crystal; system; method; remark; base-10 logarithm of the per-site net rate in s⁻¹ at 150 °C, assuming no competing reactions; base-10 logarithm of the per-site net rate in s⁻¹ at 250 °C, assuming no competing reactions; base-10 logarithm of the per-site net rate in s⁻¹ at 350 °C, assuming no competing reactions
amorphous HfO2 with 6.7 OH per nm²; "reaction O-H* + HfCp(OMe)3 → O-Hf(C5H5)(OMe)2* + MeOH (HfCp(OMe)3 = (cyclopentadienyl)trimethoxohafnium) at a full inhibitor layer of aniline (bound by aniline + OH* → C6H6N* + H2O; 4.2 per nm²), 1.19 nm² cell, gas at 10 Pa"; transition-state theory on HSE06-D3(BJ)//r2SCAN+rVV10; "not checked against measurements; a surface atom is drawn up, over an unknown barrier; an unconfirmed saddle; one patch of a glass that a learned potential made; with estimated vibrations"; -27.9; -24.0; -21.3